Computed values

Li$_{5}$Pt$_{2}$H$_{9}$ in I4/mcm, no. 140 by r²SCAN => static dielectric constant ε$_{0}$ 21.5
LiSr2Al(CN2)4 in C2/c by r²SCAN => static dielectric constant ε$_{0}$ 11.3
Y3SbO7 in Cmcm by r²SCAN => static dielectric constant ε$_{0}$ 24.5
Cu$_{8}$GeS$_{6}$ in Pmn2$_{1}$, no. 31 by r²SCAN => static dielectric constant ε$_{0}$ 16.8
SrZnOSe in P6$_{3}$mc, no. 186 by r²SCAN => static dielectric constant ε$_{0}$ 10.4
Sr$_{3}$Sc(BO$_{3}$)$_{3}$ in R$\bar{3}$, no. 148 by r²SCAN => static dielectric constant ε$_{0}$ 11.1
Hf$_{2}$NiRuSb$_{2}$ in I$\bar{4}$2d, no. 122 by r²SCAN => static dielectric constant ε$_{0}$ 23.9
La$_{2}$ZrO$_{5}$ in Pnma, no. 62 by r²SCAN => static dielectric constant ε$_{0}$ 24.6
Na$_{2}$B$_{2}$Se$_{7}$ in C2/c, no. 15 by r²SCAN => static dielectric constant ε$_{0}$ 11.6
Ba$_{7}$Bi(BO$_{3}$)$_{6}$ in R$\bar{3}$, no. 148 by r2SCAN and HSE06 => static dielectric constant ε$_{0}$ 12.8
BiMn(BO3)2 in P-1 by r2SCAN+U and HSE06 => static dielectric constant ε$_{0}$ 18.3
ordered Hf$_{0.25}$Zr$_{0.75}$S$_{2}$ in R$\bar{3}$m, no. 166 by r2SCAN and r2SCAN+rVV10 => static dielectric constant ε$_{0}$ 29.1